{"compound": "Cs2PbSnICl5", "space_group": "Pmmm", "method": "PBEsol", "remark": "doubtful: it includes the strain energy of another functional's geometry", "enthalpy of formation [eV atom⁻¹]": -1.41}
{"compound": "CsK3I2Br2", "space_group": "I4/mmm", "method": "vdW-DF", "GH [GPa]": 7.71, "VRH Young's modulus [GPa]": 19.95, "elastic stiffness coefficient c11 [GPa]": 36.72, "elastic stiffness coefficient c12 [GPa]": 5.45, "elastic stiffness coefficient c13 [GPa]": 5.76, "elastic stiffness coefficient c33 [GPa]": 38.17}
{"compound": "monoclinic Sn₂Si₂Ge₃C", "space_group": "Cm", "system": "(010) surface plane, 5.8 Å slab", "method": "PET-MAD-S 1.6 (machine-learned potential)", "surface energy [J/m2]": 0.63}
{"compound": "rhombohedral Al₄AuPd", "space_group": "R3̄m", "system": "(112̄0) surface plane, 4.2 Å slab", "method": "PBE", "mean NN distance [Å]": 2.547, "film thickness (nucleus to nucleus) [Å]": 2.186, "separation of the closest pair of atoms [Å]": 2.496}